DFT results

formula; symmetry; system; functional; remark; result; experiment
Mn2SrAs2; P-3m1; -; r²SCAN; -; incompressibility 56 GPa; -
NiTi2Ge2; P63/mmc; -; r²SCAN; -; ΔE_f -0.43 eV/atom; -
CrBi2SbS6; P21/c; -; r2SCAN+rVV10; -; net magnetic moment μ 0.00 μB per atom; -
B3NO6; C2; -; a fit to the RPA's screening (on r2SCAN's bands); -; screening parameter μ 1.20 Å⁻¹; -
FeAgSeO4; R-3; -; a learned potential, on a structure that the potential relaxed and DFT didn't; -; "volume of the MLFF-optimized structure without DFT optimization 15.56 Å³/atom; formation energy from a machine-learning potential on its own relaxed structure without DFT relaxation -0.952 eV/atom; ΔE_MLIP vs. competing phases (MLIP-relaxed, not DFT-relaxed) 142 meV per atom"; -
MgSrPF; P63mc; -; r²SCAN; -; net magnetic moment μ 0.00 μB per atom; -
AlPt5Li2; Pbam; (0 2 1) surface; r²SCAN; -; specific surface energy 1.73 J/m²; -
ZnGeF4; P21; -; r²SCAN; -; calculated min. direct gap 2.90 eV; -
BiScSnO5; Pna21; -; r2SCAN+rVV10; -; "volumetric mass density 7.34 g/cm^3; formation energy ΔE_cp relative to the most competing phases 13 meV per atom; cohesive energy 5.44 eV/atom"; -
K2Hg3Sn2; R-3m; (10-14) surface; r2SCAN+rVV10; perhaps lowered by a distortion; specific surface energy 0.33 J/m²; -
Tl2Sb2TeSeS2; P-1; -; vdW-DF-cx; -; "volumetric mass density 6.63 g/cm^3; formation energy ΔE_cp relative to the most competing phases 47 meV per atom"; -
Cr4LuSi2; Pnnm; (2 1 0) surface; r²SCAN; -; specific surface energy 1.93 J/m²; -
V2Al2O7; P-1; (-1 2 1) surface; r²SCAN; -; specific surface energy 0.91 J/m²; -
Co4ZrHfSi2; P21/m; no spin; r²SCAN; -; calculated band gap 0.00 eV; -
Rh2Co; Pnma; -; r²SCAN; -; "largest local moment 2.20 μB; magnetization 1.01 T; absolute DOS spin polarization at E_F 7 %; energy gain of the FM state over the most stable alternative spin configuration 103 meV per magnetic atom"; -
Pd2NiO3; P1; -; r2SCAN+U; -; volume 11.6 Å³/atom; -
RhCuS2; P3m1; -; r²SCAN; -; "volumetric mass density 5.92 g/cm^3; formation energy ΔE_cp relative to the most competing phases 96 meV per atom; cohesive energy 4.22 eV/atom"; -
Fe8Nb3Sc; P3m1; -; r²SCAN; -; volume 13.9 Å³/atom; -
AlY3N4; Pmc21; -; r²SCAN; -; "volumetric mass density 5.30 g/cm^3; formation energy ΔE_cp relative to the most competing phases 52 meV per atom; cohesive energy 6.21 eV/atom"; -
BP (boron phosphide); P63mc; -; HSE; -; calculated band gap 2.08 eV; BP (F-43m): band gap 2.0 eV (298 K)
tetragonal diplatinum silicide; -; -; r²SCAN; -; net magnetic moment μ 0.00 μB per atom; -
CoTa2O6 (cobalt tantalate); Pbcn; -; r2SCAN+U; the magnetic order is undecided; net magnetic moment μ 0.33 μB per atom; -
HfSc2MgSe6; C2/m; no spin; r2SCAN+rVV10; -; ΔE_f -1.73 eV/atom; -
Al4Ge3; P2/m; -; r²SCAN; -; "volumetric mass density 4.01 g/cm^3; formation energy ΔE_cp relative to the most competing phases 35 meV per atom; cohesive energy 3.68 eV/atom; D(E_F) 0.23 per eV per atom"; -